Simulation summary

rev-vdW-DF2 run on orthorhombic VCuO4 (Imma), Cr dopant on a vanadium site, 25% Cr-doped finished: a-axis length = 5.696 Å, b lattice parameter = 6.098 Å, lattice parameter c = 7.523 Å, average distance from the impurity site to the 2 nearest atoms = 1.638 Å, change in average atomic volume = -0.647 %